First-principles data

According to r2SCAN+rVV10, the (010) surface of Sr2ScAlSe5 [Cmc21] (ending in half a plane of Se over Se) has a vertical relaxation of surface selenium (negative towards the centre of the slab) of -0.02 Å.
According to r2SCAN+rVV10, the (10-12) surface plane of hexagonal lanthanum platinum arsenide (La2PtAs2) [#194] (La termination above half a plane of Pt and As) has a vertical relaxation of surface lanthanum (negative towards the centre of the slab) of -0.28 Å.
At the r2SCAN+rVV10 level, the (011) surface of K2SnCl6 [P21/c] (ending in KCl over 4 Cl) shows a vertical relaxation of surface chlorine (negative towards the centre of the slab) of -0.17 Å and a vertical relaxation of surface potassium (negative towards the centre of the slab) of -0.52 Å.
At the DFT (r2SCAN) level, the (010) surface of HfTi2N [Cmmm] (ending in Ti over HfN) shows a vertical relaxation of surface titanium (negative towards the centre of the slab) of -0.04 Å.
According to DFT (r2SCAN), the (2-1-19) surface of CuAsO3 [R-3] (ending in O over Cu2As2O4) has a vertical relaxation of surface oxygen (negative towards the centre of the slab) of -0.45 Å.
At the DFT (r2SCAN) level, a cubic silica(1 1 0) slab [#227] (half a plane of O termination above SiO) shows a vertical relaxation of surface oxygen (negative towards the centre of the slab) of -0.17 Å.
At the r2SCAN+U level, the (1 0 0) surface plane of cubic potassium sodium molybdenum fluoride (K2NaMoF6) [#225] (half a plane of K2F2 termination above NaMoF4) shows a vertical relaxation of surface fluorine (negative towards the centre of the slab) of 0.05 Å and a vertical relaxation of surface potassium (negative towards the centre of the slab) of -0.34 Å.
At the DFT (r2SCAN) level, the (0 0 1) surface plane of tetragonal gold tin antimonide (Au3SnSb2) [#139] (Au termination above Sb) shows a vertical relaxation of surface gold (negative towards the centre of the slab) of -0.12 Å.